At the RPA@r2SCAN level, monoclinic AgZnPS₂O₂ in C2 (remark: doubtful: it includes the strain energy of another functional's geometry) shows a formation energy of -1.16 eV/atom.